[DFT (r2SCAN)] Sc5Zr2WN8 (space group C2/m, #12): formation energy from the elements = -1.90 eV atom⁻¹
[DFT (r2SCAN)] MgBeF4 (space group I4_1/amd, #141): formation energy from the elements = -3.63 eV atom⁻¹